{"formula": "baddeleyite-type HfO2", "case": "substitutional Ba on the Hf site neighboring substitutional Ta on the Hf site (Ba_Hf–Ta_Hf), charge 0, spin 1/2, about C1 symmetry, nucleus: Hf with 7 O at 2.00 to 2.77 Å, 2.77 Å from the atom with the most spin", "xc": "HSE06", "remark": "this charge is never the stable one; the isotropic part lacks core polarization", "¹⁷⁷Hf isotropic hyperfine parameter a_iso [MHz]": -15.1, "¹⁷⁷Hf dipolar HFC A_dip (A∥ = A_iso + 2A_dip) [MHz]": 0.33}